DFT results

vdW-DF2 predicts that Au4In7Sb (space group Amm2) (+3% uniaxial strain along [010], other dimensions held) (remark: doubtful) has a density of states within about 0.4 eV of the Fermi level of 0.340 states/eV per atom.